Calculations on a neutral C-site vacancy (site 2 of 2) in Hf8C3N3S2 in P-3m1 (48-atom supercell, referenced to the pure elements) with HSE (remark: doubtful: it includes the strain energy of another functional's geometry) yield an E_f of 2.2 eV.
With r²SCAN, we obtain for a (001)-oriented MoTi3C3 surface in Cmcm (d_slab = 8.6 Å) an average distance from each atom to its closest neighbor of 2.090 angstrom, a z_max − z_min of the slab's atomic positions of 6.719 angstrom and a shortest interatomic distance d_min of 2.058 angstrom.
With LAK, we obtain for a two-dimensional crystal of CdAt2 in R-3m (3-layer-thick film) an ionization potential (IP) of 5.9 eV.
Calculations on Au substituting for Ti in Pd2Ti in I4/mmm (with 20% gold) with TASK yield a mean density of states in a window of roughly ±0.4 eV centred on E_F of 0.565 states/eV per atom.
Calculations on Ta substituting for Ti (14-fold site) in Mn4NbTi3 in Pmmm (1 out of 12) with OFR2 yield a mean density of states in a window of roughly ±0.4 eV centred on E_F of 1.016 states/eV per atom.
With GGA-PBEsol, we obtain for PdGdSb2 in P4/nmm a volume of 23 A^3/atom.
With GGA-PBEsol, we obtain for a (100)-oriented double perovskite WCuSr2O6 surface (d_slab = 8.0 Å) a magnetization M of 0.1 μ_B/atom.
With r2SCAN+SOC, we obtain for Nb substituting for Ti (next to 1 Pd and 13 Ti) in PdTi4 in I4/mmm (1 out of 20) a mean density of states in a window of roughly ±0.4 eV centred on E_F of 1.123 states/eV per atom.
Calculations on Ta2Mo9 in P-1 with MVS yield a mean density of states in a window of roughly ±0.4 eV centred on E_F of 0.485 states/eV per atom.
With GGA-PBEsol, we obtain for Ti5NbCo6 in Immm (remark: without LO-TO splitting) an ω_max(Γ) of 323 cm^-1.
With GGA-PBEsol, we obtain for Zn substituting for Mg (10-fold site) in Al3Mg9Ba in C2/m (1 out of 36) a substitution energy E_sub of -0.2 eV.
With r²SCAN, we obtain for neutral Au on the Zn site in Zn2AuTi in Fm-3m (32-atom supercell, referenced to the pure elements) an E_f of -0.3 eV.
Calculations on the (0001) surface of TiMo4 in R-3m (4.5 Å film) with DFT-LDA yield a work function φ of 3.6 eV.
With GGA-PBEsol, we obtain for a (001)-oriented orthorhombic AlDyO3 surface (d_slab = 5.2 Å) a maximum spin magnetic moment on a single atom of 4.801 μ_B.
With r²SCAN, we obtain for the (101) surface of Ti4Ru5Ge in P4/mmm (9.0 Å film) an average distance from each atom to its closest neighbor of 2.499 angstrom, a z_max − z_min of the slab's atomic positions of 8.175 angstrom and a shortest interatomic distance d_min of 2.403 angstrom.
With GGA-PBEsol, we obtain for CdAtCl in C2 (remark: doubtful) a m_h* (harmonic average over directions) of 1.420 mₑ.
With r2SCAN+D3(BJ), we obtain for P substituting for S (site 6 of 7) in W3NbS7Se in P3m1 (1 out of 21) a mean density of states in a window of roughly ±0.4 eV centred on E_F of 0.285 states/eV per atom.
Calculations on a neutral O-site vacancy (next to 1 Ca and 5 Mg) in VMg6CaO8 in P4/mmm (32-atom supercell, referenced to the pure elements) with r²SCAN yield an E_f of 7.2 eV.
Calculations on SrAu2Al2 in I4/mmm with OFR2 yield a mean density of states in a window of roughly ±0.2 eV centred on E_F of 0.494 states/eV per atom.
With HSE, we obtain for neutral Al on the Ga site (site 5 of 5) in AlGa7N6P2 in Pm (32-atom supercell, referenced to the pure elements) (remark: doubtful: it includes the strain energy of another functional's geometry) an E_f of -1.4 eV.
With r2SCAN+rVV10, we obtain for a neutral Be interstitial in Be2Zn3SSe4 in I-4m2 (50-atom cell) a computed largest spacing between adjacent energy levels near the Fermi level of 1.008 eV and a computed ε(lowest unoccupied) − ε(highest occupied) of 1.008 eV.
Calculations on Sr2Ni2Sb2N in P-1 with r²SCAN yield a volume of 22 A^3/atom.
With GGA-PBEsol, we obtain for a (11-20)-oriented ZnAg2La6 surface in P-3m1 (d_slab = 10.9 Å) a work function φ of 3.0 eV.
With HISS, we obtain for Sn substituting for Al (site 2 of 2) in ordered In0.75Al0.25N in P3m1 (with 25% tin) a computed ε(lowest unoccupied) − ε(highest occupied) of 0.000 eV.